First-principles data

Task: estimate the r2SCAN result for AgZnAl14 in Amm2.
Answer: E_form 0.03 eV atom⁻¹

Q: What does r2SCAN give for TiV5Pd2 in P-4m2?
A: The E_form is -0.19 eV atom⁻¹.

Task: estimate the r²SCAN+rVV10 result for VTe4At in P-1.
Answer: E_form -0.23 eV atom⁻¹

Task: estimate the r2SCAN result for Sc12Fe6In in Im-3.
Answer: E_form -0.06 eV atom⁻¹

Task: estimate the r2SCAN result for Sc3Zr3FeBi2 in P-62m.
Answer: E_form -0.34 eV atom⁻¹

Q: What does r2SCAN give for Y8CAs3Se4 in R-3m?
A: The E_form is -1.82 eV atom⁻¹.

Task: estimate the r2SCAN result for CsTl(SO4)2 in P-3.
Answer: E_form -1.52 eV atom⁻¹

Q: What does r2SCAN give for Hf2IrAl8 in P4/mmm?
A: The E_form is -0.55 eV atom⁻¹.

Q: What does r2SCAN give for TlSc3N2 in P63/mmc?
A: The E_form is -1.59 eV atom⁻¹.

Q: What does r2SCAN give for Na3H5Se4O16 in P-1?
A: The E_form is -1.05 eV atom⁻¹.

Q: What does r²SCAN+U give for BaMnF5 in C2/c?
A: The E_form is -3.42 eV atom⁻¹.

Q: What does r2SCAN give for samarium(III) iodate in P2_1/c?
A: The E_form is -1.05 eV atom⁻¹.
Measurements on Sm(IO3)3 (phase not stated) find a formation enthalpy of -1381 kJ/mol, or -1.101 eV/atom (298 K).